[HSE] MgO, scandium atom occupying a magnesium lattice site paired with a fluorine atom occupying an oxygen lattice site (ScMg–FO), charge +1, spin 1/2, about C2v symmetry, nucleus: O with 5 Mg at 2.10 to 2.17 Å and 1 Sc at 2.12 Å, 2.12 Å from the atom with the most spin, mean of 2 alike: isotropic ¹⁷O hyperfine coupling a = 1.69 MHz, axial ¹⁷O hyperfine coupling b (A∥ = a + 2b) = -0.53 MHz, quadrupole coupling eQVzz/h of ¹⁷O = 0.86 MHz, field-gradient asymmetry η = 0.56, net spin on the atom (in its Voronoi cell) = 0.002 electrons, net p spin on the atom (in its PAW sphere) = -0.006 electrons
[r2SCAN on HSE06 geometries] α-quartz GeO2 (P3121), germanium vacancy paired with a fluorine atom occupying an oxygen lattice site (VGe–FO), charge 0, spin 1/2, about C1 symmetry, nucleus: O with 2 Ge at 1.74 to 1.75 Å, 2.88 Å from the atom with the most spin (remark: in a test radical the isotropic part was over 25% off the all-electron value): isotropic ¹⁷O hyperfine coupling a = -11.2 MHz, axial ¹⁷O hyperfine coupling b (A∥ = a + 2b) = -3.20 MHz
[DD-PBE0 on HSE06 geometries] HfO2 (Pca21), Sr on Hf's site next to Sr on Hf's site, charge 0, spin 1, about C1 symmetry, nucleus: O with 2 Hf at 2.02 to 2.07 Å, 1 O at 2.23 Å and 1 Sr at 2.57 Å, 3.14 Å from the atom with the most spin (remark: the electron may be partly the host's own): isotropic ¹⁷O hyperfine coupling a = -23.9 MHz, axial ¹⁷O hyperfine coupling b (A∥ = a + 2b) = -40.2 MHz, quadrupole coupling eQVzz/h of ¹⁷O = -8.54 MHz, net spin on the atom (in its Voronoi cell) = 0.505 electrons
[DD-PBE0 on HSE06 geometries] theta-Al2O3 (C2/m), nitrogen atom occupying an oxygen lattice site paired with a nitrogen atom occupying an oxygen lattice site (NO–NO), charge -1, spin 1/2, on the O site with 3 Al at a mean 1.79 Å and the O site with 3 Al at a mean 1.79 Å, about C2h symmetry, nucleus: O with 3 Al at 1.75 to 1.87 Å, 3.04 Å from the atom with the most spin, mean of 2 alike (remark: this charge is never the stable one): isotropic ¹⁷O hyperfine coupling a = -2.55 MHz, axial ¹⁷O hyperfine coupling b (A∥ = a + 2b) = -1.53 MHz, quadrupole coupling eQVzz/h of ¹⁷O = 4.00 MHz, net spin on the atom (in its Voronoi cell) = 0.010 electrons
[HSE] β-Ga2O3 (C2/m), Se on O's site, charge +3, spin 1/2, on the O site with 3 Ga at a mean 1.91 Å, about C1 symmetry, nucleus: O with 3 Ga at 1.85 to 1.97 Å, 2.95 Å from the atom with the most spin (remark: this charge is never the stable one): isotropic ¹⁷O hyperfine coupling a = -19.3 MHz, axial ¹⁷O hyperfine coupling b (A∥ = a + 2b) = -9.49 MHz, quadrupole coupling eQVzz/h of ¹⁷O = 5.86 MHz, field-gradient asymmetry η = 0.36, net spin on the atom (in its Voronoi cell) = 0.059 electrons, net s spin on the atom (in its PAW sphere) = 0.003 electrons
[DD-PBE0 on HSE06 geometries] baddeleyite (ZrO2), carbon atom occupying an oxygen lattice site paired with a carbon atom occupying an oxygen lattice site (CO–CO), charge +1, spin 1/2, on the O site with 3 Zr at a mean 2.09 Å and the O site with 3 Zr at a mean 2.09 Å, about C1 symmetry, nucleus: O with 4 Zr at 2.13 to 2.34 Å, 2.74 Å from the atom with the most spin: isotropic ¹⁷O hyperfine coupling a = -5.08 MHz, axial ¹⁷O hyperfine coupling b (A∥ = a + 2b) = -1.94 MHz, quadrupole coupling eQVzz/h of ¹⁷O = -0.80 MHz, net spin on the atom (in its Voronoi cell) = 0.015 electrons
[HSE] ordered Hf0.5Zr0.5O2 (Pc), tungsten atom occupying a hafnium lattice site paired with a scandium atom occupying a hafnium lattice site (WHf–ScHf), polar orthorhombic phase, Hf and Zr in alternate (001) planes, charge 0, spin 1/2, about C1 symmetry, nucleus: O with 1 W at 1.94 Å, 1 Hf at 2.23 Å and 1 Zr at 2.23 Å, 1.94 Å from the atom with the most spin: isotropic ¹⁷O hyperfine coupling a = 0.01 MHz, axial ¹⁷O hyperfine coupling b (A∥ = a + 2b) = -9.13 MHz, quadrupole coupling eQVzz/h of ¹⁷O = 3.97 MHz, field-gradient asymmetry η = 0.28, net spin on the atom (in its Voronoi cell) = 0.059 electrons, net p spin on the atom (in its PAW sphere) = 0.025 electrons
[PBEsol on HSE06 geometries] cubic Y2O3 (Ia-3), Al on Y's site, charge -1, spin 1/2, on the Y site with 6 O at a mean 2.28 Å, about C1 symmetry, nucleus: O with 4 Y at 2.21 to 2.28 Å, 4.14 Å from the atom with the most spin: isotropic ¹⁷O hyperfine coupling a = -13.1 MHz, axial ¹⁷O hyperfine coupling b (A∥ = a + 2b) = -2.35 MHz, net spin on the atom (in its Voronoi cell) = 0.055 electrons
[PBEsol on HSE06 geometries] α-quartz SiO2 (P3221), sulfur atom occupying an oxygen lattice site paired with a hafnium atom occupying a silicon lattice site (SO–HfSi), charge +1, spin 1/2, about C1 symmetry, nucleus: O with 1 Si at 1.61 Å and 1 Hf at 1.93 Å, 2.81 Å from the atom with the most spin: isotropic ¹⁷O hyperfine coupling a = -14.8 MHz, axial ¹⁷O hyperfine coupling b (A∥ = a + 2b) = -7.76 MHz, quadrupole coupling eQVzz/h of ¹⁷O = -2.49 MHz, net spin on the atom (in its Voronoi cell) = 0.051 electrons